Computed values

Q: What does r2SCAN+rVV10 give for rearranged bare monoclinic ZrO2(001) after replacement of 0.9 O/nm² with 2 Br each (1.07 nm² surface cell)?
A: The mean Bader charge before modification of surface Zr bonded to 1 Br of the added atoms is 2.62 e, the ⟨q_Bader⟩ after modification, surface Zr coordinated by 1 added Br is 2.58 e, the starting mean length of the surviving Zr–O back bonds at surface Zr to which 1 added Br will be bonded is 2.104 Å and the final mean length of surviving Zr–O back bonds at surface Zr coordinated by 1 added Br is 2.089 Å.

Task: estimate the r2SCAN+rVV10 result for H/GaAs(110) with 17.7 H atoms nm⁻² adsorbed on the originally clean surface (1.35 nm² surface cell) (remark: a rebuilt layer, which a real surface needn't reach).
Answer: mean Bader charge before modification of surface As bonded to 1 H of the added atoms -0.68 e, ⟨q_Bader⟩ after modification, surface As coordinated by 1 added H -0.31 e, starting mean length of the surviving As–Ga back bonds at surface As to which 1 added H will be bonded 2.445 Å and final mean length of surviving As–Ga back bonds at surface As coordinated by 1 added H 2.451 Å